Computed values

As measured, AuBr (tetragonal) has a density of 8.2 g/cm³ (298 K). Calculations on I-AuBr (I41/amd, no. 141) with r2SCAN+D4 yield a density of 8.11 g/cm³ and an energy above competing phases of 20 meV/atom.